DFT results

Task: estimate the RPBE//rev-vdW-DF2 result for Co/Si-terminated CoSi2(110) with adsorbed CH3CH(CH3)NH (remark: the same calculation in rev-vdW-DF2 missed its lab check).
Answer: formation energy referenced to gas-phase CH4, NH3 and H2 2.04 eV

Task: estimate the HSE06 hybrid DFT result for O-vacancy defect near the interface between GeO2 and Ge(111) (0.6 Å into a-GeO2 from interface 1, 2 Ge neighbors, E_F = E_VBM(Ge), O2 molecule reference) (remark: one site in one model; not converged with the cell's size; not checked against measurements).
Answer: E_f (q = +2) 4.39 eV

Task: estimate the DD-PBE0 result for Cl interstitial in amorphous In2O3 (site where it sits as a chloride ion in charge state -1, Cl bonded to two In atoms at 2.48 and 2.82 Å, E_F at the CBM, relative to ½Cl2) (remark: a learned potential made the glass; not checked against measurements; one site in one model).
Answer: E_f (q = -1) -1.34 eV

Q: What does r2SCAN meta-GGA give for extra O atom at an interstitial site near the amorphous Al2O3/amorphous InGaZnO4 interface (1.5 Å into the amorphous InGaZnO4 from interface 2, bonded to 1 Al + 1 O at charge 0, bonded to 1 Al + 2 In at charge -2, Fermi level at the VBM of amorphous InGaZnO4, against O2 molecules) (remark: one site in one model; not converged with the cell's size; not checked against measurements)?
A: The E_f (q = -1) is 1.64 eV.

Q: What does RPBE//rev-vdW-DF2 give for MoI/MoSi2(110) (tetragonal phase, Mo/Si-terminated) (remark: the same calculation in rev-vdW-DF2 missed its lab check)?
A: The formation energy referenced to solid Mo and gas-phase HI and H2 is -0.07 eV.

Q: What does r²SCAN+rVV10//rev-vdW-DF2 give for CHC(O)CHCC adsorbed on Al/Ru-terminated RuAl(110) (remark: the same calculation in rev-vdW-DF2 missed its lab check; the slab's lower magnetic state isn't used)?
A: The formation energy referenced to gas-phase CH4, H2O and H2 is 6.46 eV.

Task: estimate the HISS result for extra O atom at an interstitial site near the amorphous HfO2/amorphous InGaZn4O7 interface (1.6 Å into the amorphous HfO2 from interface 2, bonded to 1 O at charge +2, bonded to 1 Hf + 1 In + 2 Zn at charge -2, Fermi level at the VBM of amorphous InGaZn4O7, against O2 molecules) (remark: one site in one model; not checked against measurements).
Answer: E_f (q = 0) 0.97 eV

Task: estimate the r²SCAN+rVV10//rev-vdW-DF2 result for CHOH on Ru(10-15) precovered with 1.8 ethylbenzene molecules per nm² (1.69 nm² cell, PhEt: ethylbenzene) (remark: the same calculation in rev-vdW-DF2 missed its lab check on clean surfaces).
Answer: formation energy referenced to gas-phase CH4, H2O and H2 0.95 eV